Zn3Cd3S5Se in P3m1 by WC -> hole mass (harmonic mean over directions) 0.330 m_e
MgH2TeO5 in C2/c by DFT (PBE) -> hole mass (harmonic mean over directions) 2.705 m_e
CrF2 in P21/c, +1.5% uniaxial strain along [100] by DFT (PBE) (remark: doubtful) -> hole mass (harmonic mean over directions) 6.698 m_e
NbLuO4 in P21 by PW91 (remark: doubtful) -> hole mass (harmonic mean over directions) 2.142 m_e
SnBaGe3O9 in P-6c2 by DFT (PBEsol) (remark: doubtful) -> hole mass (harmonic mean over directions) 4.342 m_e
GeSe, freestanding sheet by DFT-LDA -> hole mass (harmonic mean over directions) 0.120 m_e, mean in-plane Young's modulus of the sheet 48.90 N/m
ScGa2AlO6 in R3, -0.75% biaxial strain in the (0001) plane by MS2 -> hole mass (harmonic mean over directions) 2.096 m_e
Sc2BiAl3O9 in Cmmm by DFT (PBE) -> hole mass (harmonic mean over directions) 0.994 m_e